Computed values

Task: estimate the optB88-vdW//rev-vdW-DF2 result for the reaction Ir(EtCp)(cod)* → Ir(cyclo[CH2CH2CHCHCH2CHCHCH])(EtCp)* + H* on Al/Ir-terminated IrAl(110) precovered with 4.5 Al per nm² (1.79 nm² cell, cod: 1,5-cyclooctadiene) (remark: the same calculation in rev-vdW-DF2 missed its lab check on clean surfaces' barriers; it binds differently on the clean surface).
Answer: energy of the transition state less that on the clean surface, both relative to the gas -1.55 eV

Q: What does RPBE//rev-vdW-DF2 give for the reaction CO2* → CO* + O* on Al/Ni-terminated NiAl(110) precovered with 8.5 CO per nm² (supercell area of 0.94 nm²) (remark: the surface itself rearranges; it binds differently on the clean surface)?
A: The energy of the transition state less that on the clean surface, both relative to the gas is 1.14 eV.